DFT results

At the r2SCAN meta-GGA level, P on the W site at the coincidence interface between tetragonal WSi2(110) and N-terminated TiN(111) (area per solute 0.71 nm², supercell with 4:9 surface cells, rotation angle 0.2°, in-plane strains in TiN of 1.2% and 0.4%) (remark: not checked against measurements; an idealized interface, with no sites tried inside the TiN; the solute relaxes over 1 Å off that site) shows an E_seg at the most stable segregation site, relative to a substitutional site in bulk WSi2 (negative if bound) of -4.70 eV.